Calculated properties

Compound, Symmetry, Method, Mean distance from the Ti site to its 6 nearest neighbours [Å]
monoclinic PdTiS₄, No. 10, rVV10, 2.454
monoclinic AlTi₄N₅, No. 12, PBE, 2.127
Ba4TiSnO8, C2/m, LDA, 1.980
monoclinic Mo₃TiN₄, No. 12, PBEsol, 2.127
monoclinic TiTa₂CN₂, No. 6, r2SCAN, 2.154